Computed values

[RPBE] H migration along the hcp Ru (11-23)[1-100] symmetric tilt GB (remark: the same calculation in r2SCAN missed its lab check): sum of migration energy along [1-100] and any defect formation energy = 0.27 eV, sum of migration energy along [11-2-2] and any defect formation energy = 0.48 eV, activation energy in the easiest direction minus the bulk value = -0.23 eV, difference between grain-boundary and bulk activation energies plus segregation energy (lowest-barrier direction) = -0.42 eV
[rev-vdW-DF2//r²SCAN+rVV10] Ge(111) whose top Ge atoms each carry one Cl, after 7.2 O per nm² have adsorbed, reaction 1/2 O2(g) → O(surface), in-plane supercell area: 1.25 nm2 (remark: r2SCAN+rVV10 missed its lab check on metals; a rebuilt layer, which a real surface needn't reach): average reaction energy from zero to this coverage = -2.13 eV, mean differential reaction energy over the coverage step from 2.4 per nm² to this coverage = -2.28 eV
[r²SCAN molecular dynamics] amorphous SiO2 bearing F, in a rearranged configuration, one impact of a neutral 35 eV Ar atom, incident along the normal, aimed at a point 0.1 Å from the highest atom, which is F, on a line that passes 0.10 Å from F 0.8 Å above the top and 1.02 Å from Si 0.4 Å below the top, slab at 0 K, depths below the host's highest atom, negative above it (remark: the total energy wasn't well conserved; one trajectory, not a mean; a learned potential made the glass): potential energy change ΔV at 1 fs along the trajectory = 0.00 eV, potential energy change ΔV at 6 fs along the trajectory = 0.15 eV, potential energy change ΔV at 11 fs along the trajectory = 2.17 eV, potential energy change ΔV at 16.6 fs along the trajectory = 12.44 eV, potential energy change ΔV at 18 fs along the trajectory = 14.14 eV, potential energy change ΔV at 30.6 fs along the trajectory = 9.59 eV
[ωB97M-V//ωB97X-D3(BJ)] gas-phase oxidative addition WCp2 + NH3 → WH(NH2)Cp2 (remark: this method missed its lab check on transition metals' reaction enthalpies; strong spin-orbit coupling is left out): molar Gibbs energy change on reaction at 200 °C and a pressure of 1 bar = -28.7 kJ/mol, molar Gibbs energy change on reaction at 300 °C and a pressure of 1 bar = -13.8 kJ/mol, molar Gibbs energy change on reaction at 400 °C and a pressure of 1 bar = 0.8 kJ/mol
[r²SCAN+rVV10] F-decorated V_S near the interface between amorphous HfO2 and monolayer WS2, 1.5 Å inside the WS2 monolayer, measured from interface 1 (remark: one site in one model; shallow levels aren't counted; includes a wider rearrangement of the stack; its depth differs with its charge): energetically favored charge state with E_F at the top of the valence band of monolayer WS2 = 1 e, stable defect charge at E_C − E_F = 0 in 1L WS2 = -2 e
[r²SCAN] TaN [P-62m], Li_i center (remark: not checked against measurements; may not be converged with the cell's size): heat of solution of Li from bulk lithium = 4.81 eV
[r²SCAN + harmonic transition-state theory] a Ge dangling bond (backed by three Ge) near the interface of HfO2 on Ge(001), 0.7 Å into the Ge from interface 2, the lower (001) face of Ge against HfO2, total charge 0, reaction: Ge-H + H′2 → Ge-H′ + HH′ (remark: one path at one site in one model; an end point may not be fully relaxed; more than one step, with one saddle converged; only H's modes are counted; no tunnelling; not checked against measurements): kinetic isotope effect on the reverse rate constant, k_H/k_D, at 125 °C = 2.2, kinetic isotope effect on the reverse rate constant, k_H/k_D, at 400 °C = 2.1
[RPBE] molybdenum at the Σ9 (221)[1-10] symmetric tilt grain boundary in fcc iridium, 1 solute atom per 0.89 nm² (remark: only its sign in r2SCAN was checked against measurements): Rice-Wang strengthening energy per solute atom (positive = strengthening, negative = embrittling), solute in its most stable site on either fracture surface = -0.19 eV